Simulation summary

wurtzite zinc(II) oxide, tin diffusing interstitially, path: the lowest for long-range travel within one plane, charge +2 | r2SCAN (remark: a rival form or path lies close; not checked against measurements) | activation energy for migration under hydrostatic strain, volume change -1.5%: 0.900 eV | activation energy for migration under hydrostatic strain, volume change +1.5%: 0.985 eV | Em at -2% biaxial (001) in-plane strain: 0.832 eV | Em at +2% biaxial (001) in-plane strain: 1.048 eV | minimum hopping barrier among orientations at ε = -1% under uniaxial stress σ ∥ [100]: 0.926 eV | minimum hopping barrier among orientations at ε = +1% under uniaxial stress σ ∥ [100]: 0.968 eV
monoclinic hafnium dioxide (space group P2_1/c, no. 14), rhodium interstitial defect, μ_tot(q = +3) = 0 μB, μ_tot(q = +2) = 1 μB | HISS (remark: a lower electronic state was found; an unsure charge correction; such values missed their lab check) | reorganisation energy λ for q = +3, starting at the q = +2 equilibrium geometry: 1.85 eV | Huang–Rhys S of the final charge state +3 after a vertical transition at the geometry of charge state +2: 47 | effective vibrational energy ħΩ of the charge +3 state along the +3/+2 configuration coordinate: 36 meV | reorganisation energy λ for q = +2, starting at the q = +3 equilibrium geometry: 2.43 eV | Huang–Rhys S of the final charge state +2 after a vertical transition at the geometry of charge state +3: 61 | effective vibrational energy ħΩ of the charge +2 state along the +3/+2 configuration coordinate: 37 meV
attack of HF2⁻ on Si(OH)3-CH2SiH3 (a cluster representing SiC or SiCO) with Si–C cleavage in water, 1 M etchant, 4 more waters treated explicitly, associative channel | PBE0-D3(BJ)/SMD//B3LYP-D4 (remark: this method missed its lab check; the change with temperature is unreliable) | log10 of the pseudo-first-order Eyring rate constant per bond in s⁻¹ at 80 °C and 1 mol/L etchant: -8.7
gas-phase dissociative ionization e⁻ + SnMeCl → SnCl⁺ + CH3 + 2 e⁻ | CCSD(T)//ωB97X-D3(BJ) (remark: not checked against measurements) | thermochemical threshold Eth(0 K): 9.53 eV
rocksalt magnesia, carbon replacing magnesium, Q = -2 e, N_unpaired = 2, C shifted off the lattice site (quasi-interstitial with adjacent vacancy), free-carrier scattering omitted, N_defect = 1 x 10^20 cm^-3 | r2SCAN + T-matrix and Boltzmann transport (remark: this method missed its lab check on dopants that give free carriers; the defect's scattering is probably a little low; leaves out scattering by the defect's spin or reorientation) | average rate of phonon scattering by defects at 2 THz: 36 ns⁻¹ | average rate of phonon scattering by defects at 3 THz: 330 ns⁻¹ | average rate of phonon scattering by defects at 4 THz: 250 ns⁻¹ | average rate of phonon scattering by defects at 6 THz: 280 ns⁻¹ | average rate of phonon scattering by defects at 8 THz: 250 ns⁻¹ | average rate of phonon scattering by defects at 12 THz: 270 ns⁻¹
(110)-cut slab of alpha-PbO2-type SnO2 (Pbcn) with 5 cationic layers and vacuum on both sides, Miller indices referred to a 4.7 × 5.7 × 5.2 Å cell, clean surface | r2SCAN on r2SCAN+rVV10 geometries (remark: not checked against measurements) | γ_surf (mean of both faces): 1.5 J m-2 | relative energy E_rel (bulk P42/mnm rutile = 0): 415.6 meV per cation | bulk transformation energy from rutile (P42/mnm) to the polymorph from which the slab was cut: 50.4 meV per cation | absolute vacuum-level difference between the two surfaces: 0.00 eV
4H-carborundum, nitrogen–carbon defect pair (N_i–C_i), 4H, q = -1, C1 defect symmetry | RPBE at r2SCAN's lattice | bond length r(N–C) in the defect centre: 1.454 Å | average distance between the defect C atom and 2 neighboring C atoms: 1.530 Å
HfCl4 on F-terminated TiN(111), with a full F layer occupying the next N layer's sites, undissociated, 1.08 molecules/nm² | vdW-DF2 (remark: not checked against measurements; an idealized termination; at best metastable, as a reacted form is lower in r2SCAN+rVV10) | adsorption energy E_ads (negative = exothermic): -0.41 eV